Simulation summary

Ni2InSn3 (P-4m2) | PET-OMat-S (machine-learned potential) | relative energy E_rel (reference: Pn-3m ordering): 1.255 meV atom⁻¹